With rev-vdW-DF2, we obtain for the elementary step Zr(CH3O)(CH3)* → Zr(CH3O)* + CH3* on the Al-terminated D0₂₃-ZrAl3(110) slab (remark: this method puts whole depositions too far uphill) a reaction energy (each species adsorbed separately) of 0.29 eV.

Calculations on the etch step SF4(g) → F (on 1 Ti) + SF3 (on 1 O), with the surface's Ti-O parted (SF4 breaking its S-F bond) on pristine anatase TiO2(001) (1.28 nm² slab cell) with RPBE//r2SCAN+rVV10 (remark: not checked against measurements; the surface is metastable, as it has a lower form) yield a reaction energy (from the separated reactants to the product) of -1.47 eV.

With optB88-vdW//rev-vdW-DF2, we obtain for the reaction Ru(Cp)* → Ru(cyclo[CCHCHCHCH])* + H* on Al/Ru-terminated RuAl(110) (remark: this method puts whole depositions too far uphill; an adsorbate's ring lies on the surface, and has nearly left its metal) a reaction energy (each species adsorbed separately) of 0.07 eV.

With optB88-vdW//rev-vdW-DF2, we obtain for the reaction AlH3(N(CH3)3)* → AlH3* + N(CH3)3* on Al/Cu-terminated θ-CuAl2(101) (remark: this method puts whole depositions too far uphill; a bond is so stretched that an adsorbate may be little more than its pieces) a reaction energy (each species adsorbed separately) of -0.05 eV.

With RPBE//rev-vdW-DF2, we obtain for the reaction Si3H8* → SiH3SiH2* + SiH3* on Si-terminated IrSi(011) (axes b < a < c) precovered with 2.5 CH2CHCH2 per nm² (slab cell with a surface area of 1.57 nm²) (remark: not checked against measurements; it may split as it lands) a reaction energy (each species adsorbed separately) of -1.69 eV.

With rev-vdW-DF2, we obtain for the reaction Mo(C6H6)* → Mo(cyclo[CCHCHCHCHCH])* + H* on Mo/Si-terminated tetragonal MoSi2(110) (remark: this method puts whole depositions too far uphill) a reaction energy (each species adsorbed separately) of 0.50 eV.

With RPBE//rev-vdW-DF2, we obtain for the Cl-transfer step from adsorbed Al(CH3)2Cl to the Rh(100) surface, Al(CH3)2Cl* → Al(CH3)2* + Cl* (remark: this method puts whole depositions too far uphill) a reaction energy (each species adsorbed separately) of -0.12 eV.

Calculations on the etch step (*NH)SiF(CH3)2 + HF(g) + NH3(g) → *NH2 + NH3(g) + SiF2(CH3)2(g) (HF breaking the last Si-N back bond, with NH3 as the proton's relay) on OH-terminated SiO2(101) (α-cristobalite, single silanols, 4.9 OH nm⁻²) (A_cell = 1.63 nm²) with HSE06-D3(BJ)//r2SCAN+rVV10 (remark: not checked against measurements) yield a reaction energy (from the separated reactants to the separated products) of -0.45 eV, a reaction energy (from the separated reactants to the adsorbed products, before desorption) of -1.18 eV and a desorption energy of both gaseous products of 0.73 eV.